First-principles data

EuInPt in Pnma, #62
functional: r2SCAN
formation energy: -0.96 eV/atom

Ge2Rh3Sr in P6/mmm, #191
functional: r2SCAN
formation energy: -0.76 eV/atom